CsCO$_{2}$N$_{4}$ [P$\bar{1}$] by r2SCAN shifted to the HSE06 gap -> theoretical absorption onset energy minus bandgap 0.02 eV, direct absorption edge (α = 10 μm⁻¹) 3.33 eV, α$_{direct}$ at λ = 589 nm 0.00 per μm, limiting efficiency of a 0.5-micrometre-thick solar cell based on the direct absorption spectrum 7.9 %
AcAuZn [P6$_{3}$/mmc] by r²SCAN -> real dielectric function ε$_{1}$(633 nm) -15, imaginary part of the dielectric constant at a wavelength of 633 nm 11
C$_{2}$H$_{14}$CuF$_{8}$N$_{2}$O$_{4}$V$_{2}$ [P$\bar{1}$] by r2SCAN+U+rVV10 -> VB effective density of states at 300 K 8.7e+20 cm⁻³, E(VB) − E(VB−1) in the spin channel of the valence-band maximum 0.04 eV, energy offset to the valence-band maximum of the other spin channel 1.47 eV
MgCd$_{5}$As$_{2}$Cl$_{6}$ [P$\bar{3}$m1] by r2SCAN+rVV10 -> heat of formation -1.12 eV atom⁻¹
BaCu2Sb2 [I4/mmm] by r²SCAN -> theoretical band gap including spin-orbit coupling 0.00 eV
Pr$_{2}$Fe$_{2}$O$_{3}$Se$_{2}$ [I4/mmm] by r²SCAN -> Néel temperature T$_{N}$ with the 4f magnetic moments neglected 102 K, magnetic ordering temperature in the mean-field approximation with 4f moments omitted 265 K, Curie-Weiss temperature Θ$_{CW}$ (4f moments not included) -73 K, magnon bandwidth 48 meV, maximum magnon velocity v$_{max}$ 12 km/s
Sc$_{3}$NiAl$_{5}$ [P$\bar{6}$2m] by r²SCAN -> theoretical band gap 0.00 eV
CoMnBr$_{4}$ [C2/m] by r2SCAN+U+rVV10 -> Weiss constant θ 1.3 K
La4RuRh [P21/c] by r²SCAN -> density of states at the Fermi level 0.69 per eV per atom
C$_{10}$H$_{8}$N$_{8}$Pt [C2/c] by HSE -> theoretical smallest valence-to-conduction band separation at the same k-point 2.89 eV, theoretical band gap including spin-orbit coupling 2.80 eV, theoretical direct gap E$_{g}$,dir with spin-orbit coupling included 2.82 eV
Ti$_{3}$PdC [Cmcm] by r²SCAN -> interband contribution to ε$_{2}$ at 3 eV 12, interband contribution to ε$_{2}$ at 5 eV 9.3
LiSn [P2/m] by r²SCAN -> heat of formation -0.33 eV atom⁻¹ [lab value: LiSn (ζ): formation enthalpy = -70.2 kJ/mol, or -0.364 eV/atom]
Ba$_{3}$TiMo$_{2}$O$_{9}$ [C2] by r²SCAN -> Néel point 359 K, mean-field ordering temperature 548 K, Weiss constant θ -397 K, magnon bandwidth 236 meV, maximum magnon velocity v$_{max}$ 93 km/s, lowest magnon propagation speed 48 km/s
BaLaPd$_{2}$Ga$_{2}$ [P$\bar{3}$m1] by r²SCAN -> reflectivity for light of wavelength 450 nm 33 %, reflectivity for light of wavelength 550 nm 57 %, reflectivity for light of wavelength 633 nm 67 %, reflectivity for light of wavelength 650 nm 67 %
GaSiTe$_{3}$ [P$\bar{3}$1m] by r2SCAN+rVV10 -> electric field gradient V$_{zz}$ at Ga -0.24 ×10²¹ V/m², (V$_{xx}$ − V$_{yy}$)/V$_{zz}$ at the Ga site 0.00, magnitude of C$_{Q}$(Ga) 1.01 MHz, max. NQR freq. (Ga) 0.503 MHz, electric field gradient V$_{zz}$ at Si -2.66 ×10²¹ V/m², (V$_{xx}$ − V$_{yy}$)/V$_{zz}$ at the Si site 0.00
FeTi$_{3}$S$_{6}$ [R$\bar{3}$] by r²SCAN -> shear modulus 50.2 GPa, Young modulus 120 GPa, Poisson's ratio (μ) 0.20, calculated density 3.70 g cm⁻³, bulk modulus 66.5 GPa, universal anisotropy 0.21